| Compound | Symmetry | Case | Theory | Remark | Surface energy [J/m2] |
|---|---|---|---|---|---|
| V2CSn MAX phase | P63/mmc | (11-20) surface, 7.7 Å film | r2SCAN | - | 2.06 |
| MgTl2Cl4 | C2/m | (001) surface, 15.1 Å film | PET-MAD-S 1.6 (machine-learned potential) | - | 0.12 |
| Ti2Co(001) surface | I4/mmm | t_film = 9.5 Å | HSE06 | doubtful: it includes the strain energy of another functional's geometry | 2.35 |
| Ti4GeC2Bi(11-20) surface | P-6m2 | t_film = 6.3 Å | PBEsol | - | 2.00 |
| WPd4 | R-3m | (10-11) surface, 7.1 Å film | EAM (force field) | - | 1.81 |
| YF3(0001) surface | P-3c1 | t_film = 3.5 Å | PBEsol | - | 0.48 |
| MgRhPdZn(110) surface | F-43m | t_film = 6.4 Å | HSE06 | doubtful: it includes the strain energy of another functional's geometry | 1.52 |
| TiPd2In | P63/mmc | (10-10) surface, 3.8 Å film | HSE06 | doubtful: it includes the strain energy of another functional's geometry | 1.75 |
| TiPdNiAu(100) surface | I-4m2 | t_film = 11.5 Å | MS-B86bl | doubtful: it includes the strain energy of another functional's geometry | 2.09 |
| TiCo2NiSi2(100) surface | Pmn21 | t_film = 5.4 Å | HSE06 | doubtful: it includes the strain energy of another functional's geometry | 2.45 |
| MgZrAg | P4/nmm | (110) surface, 11.6 Å film | EAM (force field) | - | 0.98 |
| GaAlNP(11-20) surface | P3m1 | t_film = 7.0 Å | PET-OMat-S (machine-learned potential) | - | 0.39 |
| RbK5P2 | P3m1 | (11-20) surface, 11.3 Å film | vdW-DF-cx | doubtful: it includes the strain energy of another functional's geometry | 0.40 |
| Co2ZnAl3(101) surface | P4/mmm | t_film = 10.9 Å | optB86b-vdW | doubtful: it includes the strain energy of another functional's geometry | 2.02 |
| Tl2HgBr4(100) surface | C2/m | t_film = 11.8 Å | r2SCAN | - | 0.15 |
| CuInO3(11-20) surface | R3m | t_film = 5.1 Å | r2SCAN+D4 | doubtful: the reference from which the result counts may be unsound | 1.34 |